With PBEsol, we obtain for a neutral C vacancy defect (Vac(C)) (site 3 of 3) in Ti6C5O (C2/m, #12) (36-atom cell, μi = μi(pure element)) an E_f of 0.9 eV.

Calculations on a neutral Ni vacancy (12-fold site) in Ni6In2C (P4/mmm) (36-atom cell, from the pure elements) with MS1 (remark: doubtful: it includes the strain energy of another functional's geometry) yield an E_f of 0.6 eV.

With r2SCAN, we obtain for a neutral Ti vacancy defect (Vac(Ti)) (5-fold site) in BaTi2AlO6 (Cm, #8) (30-atom cell, μi = μi(pure element)) an E_f of 5.3 eV.

Calculations on neutral O in an interstitial position (O(i)) in SnGeSe2 (P21/c, #14) (32-atom cell, μi = μi(pure element)) with r2SCAN (remark: doubtful: it includes the strain energy of another functional's geometry) yield an E_f of -1.1 eV.

With AM05, we obtain for a neutral Fe-on-Ta antisite (Fe(Ta)) in barium iron tantalate (Fm-3m, #225) (40-atom cell, μi = μi(pure element)) (remark: not the ground state; doubtful: it includes the strain energy of another functional's geometry) an E_f of 6.9 eV.

Calculations on a neutral B interstitial (B(i)) in MgRh3B (Pm-3m, #221) (35-atom cell, μi = μi(pure element)) with HSE06 (remark: doubtful: it includes the strain energy of another functional's geometry) yield an E_f of -1.0 eV.

Calculations on a neutral Pd vacancy in Pd3Te8 (R-3) (33-atom cell, Pd-rich) with optPBE-vdW (remark: doubtful: it includes the strain energy of another functional's geometry) yield an E_f of 1.2 eV.

With PET-OMat-S (machine-learned potential), we obtain for a neutral Bi-on-S antisite (Bi(S)) in KBiSTe (R3m, #160) (28-atom cell, μi = μi(pure element)) an E_f of 2.2 eV.

Calculations on a neutral Rh-on-In antisite (Rh(In)) in RhPd2In4 (I4/mmm, #139) (28-atom cell, μi = μi(pure element)) with PET-OMat-S (machine-learned potential) yield an E_f of 0.6 eV.

With HSE06, we obtain for a neutral Zn vacancy (next to 1 S) in HgZn4STe4 (Cm) (30-atom cell, from the pure elements) (remark: doubtful: it includes the strain energy of another functional's geometry) an E_f of 3.5 eV.

Calculations on a neutral Zr vacancy defect (Vac(Zr)) in ZrTa3Al2C2 (P3m1, #156) (32-atom cell, μi = μi(pure element)) with HSE06 (remark: doubtful: it includes the strain energy of another functional's geometry) yield an E_f of 4.6 eV.

With r²SCAN+rVV10, we obtain for a neutral Fe-on-Nb antisite (Fe(Nb)) (site 2 of 5) in Nb14WFe (P4/mmm, #123) (32-atom cell, μi = μi(pure element)) (remark: doubtful: it includes the strain energy of another functional's geometry) an E_f of 0.5 eV.

With HSE06, we obtain for a neutral Au-on-Sn antisite (Au(Sn)) (site 2 of 5) in PdAu3Cu3Sn5 (Cm, #8) (36-atom cell, μi = μi(pure element)) (remark: doubtful: it includes the strain energy of another functional's geometry) an E_f of 0.7 eV.

Calculations on a neutral Co vacancy defect (Vac(Co)) (next to 8 Co and 4 Ir) in TaIrCo6 (P4/mmm, #123) (32-atom cell, μi = μi(pure element)) with PET-OMat-S (machine-learned potential) yield an E_f of 1.9 eV.

Calculations on a neutral Sn-on-Cd antisite (Sn(Cd)) in Pb2CdSnS4 (Pmm2, #25) (32-atom cell, μi = μi(pure element)) with PET-OMat-S (machine-learned potential) yield an E_f of 0.1 eV.

With r2SCAN, we obtain for a neutral Ag vacancy defect (Vac(Ag)) (site 1 of 7) in AuAg14Bi (Amm2, #38) (32-atom cell, μi = μi(pure element)) an E_f of 0.9 eV.